Computed values

According to r2SCAN+rVV10, NbSe5 (Cmcm) has a spectral position of the reflectivity minimum of 430 nm and a reflectance R(λ_dip) of 29 %.
According to r2SCAN, Ti4WC5 (R-3m) has a spectral position of the reflectivity minimum of 630 nm and a reflectance R(λ_dip) of 40 %.
According to r2SCAN, intermetallic Sc2Rh4GaSn (No. 166) has a spectral position of the reflectivity minimum of 510 nm and a reflectance R(λ_dip) of 39 %.
According to r2SCAN, the strontium palladium copper antimonide Sr2PdCu4Sb3 (No. 115) has a spectral position of the reflectivity minimum of 480 nm and a reflectance R(λ_dip) of 40 %.
According to r2SCAN+rVV10, AuScTe2 (Amm2) has a spectral position of the reflectivity minimum of 400 nm and a reflectance R(λ_dip) of 42 %.
At the r2SCAN level, intermetallic LaPdSn (No. 62) shows a spectral position of the reflectivity minimum of 650 nm and a reflectance R(λ_dip) of 43 %.
According to r2SCAN, La6Al2CO (No. 225) has a spectral position of the reflectivity minimum of 540 nm and a reflectance R(λ_dip) of 50 %.
At the r2SCAN level, the yttrium zinc selenide Y4ZnSe3 (No. 221) shows a spectral position of the reflectivity minimum of 530 nm and a reflectance R(λ_dip) of 25 %.
At the r2SCAN level, SrAu2Sn2 (I4/mmm) shows a spectral position of the reflectivity minimum of 660 nm and a reflectance R(λ_dip) of 47 %.
According to r2SCAN, intermetallic EuGa4 (No. 139) has a spectral position of the reflectivity minimum of 650 nm and a reflectance R(λ_dip) of 57 %.
According to r2SCAN, the scandium zirconium copper oxide Sc2ZrCuO (No. 123) has a spectral position of the reflectivity minimum of 570 nm and a reflectance R(λ_dip) of 47 %.
At the r2SCAN level, the titanium cobalt rhodium germanide TiCoRhGe (No. 216) shows a spectral position of the reflectivity minimum of 460 nm and a reflectance R(λ_dip) of 50 %.
At the r2SCAN level, intermetallic YNi2Zn4 (No. 136) shows a spectral position of the reflectivity minimum of 480 nm and a reflectance R(λ_dip) of 52 %.
At the r2SCAN level, intermetallic Sc3Rh (No. 71) shows a spectral position of the reflectivity minimum of 400 nm and a reflectance R(λ_dip) of 39 %.
At the r2SCAN level, intermetallic La3Zn4Sn4 (No. 12) shows a spectral position of the reflectivity minimum of 520 nm and a reflectance R(λ_dip) of 51 %.
According to r2SCAN, intermetallic Mg3RhAg2 (No. 164) has a spectral position of the reflectivity minimum of 530 nm and a reflectance R(λ_dip) of 58 %.
At the r2SCAN+rVV10 level, CaLa4S5 (I4/m) shows a spectral position of the reflectivity minimum of 540 nm and a reflectance R(λ_dip) of 12 %.
At the r2SCAN level, Sc4RuCu2 (R-3m) shows a spectral position of the reflectivity minimum of 560 nm and a reflectance R(λ_dip) of 43 %.
At the r2SCAN level, the zirconium platinum nitride Zr4Pt2N (No. 227) shows a spectral position of the reflectivity minimum of 420 nm and a reflectance R(λ_dip) of 41 %.
According to r2SCAN, intermetallic NbFeNiAl (No. 216) has a spectral position of the reflectivity minimum of 580 nm and a reflectance R(λ_dip) of 51 %.
At the r2SCAN level, intermetallic La3RhIn3Pb2 (No. 189) shows a spectral position of the reflectivity minimum of 560 nm and a reflectance R(λ_dip) of 48 %.
According to r2SCAN+U, Sr2NiO3F (No. 107) has a spectral position of the reflectivity minimum of 650 nm and a reflectance R(λ_dip) of 8 %.
According to r2SCAN, the magnesium gallium oxide Mg6GaO8 (No. 225) has a spectral position of the reflectivity minimum of 570 nm and a reflectance R(λ_dip) of 2 %.
According to r2SCAN, intermetallic MgRh2Al3 (No. 63) has a spectral position of the reflectivity minimum of 430 nm and a reflectance R(λ_dip) of 27 %.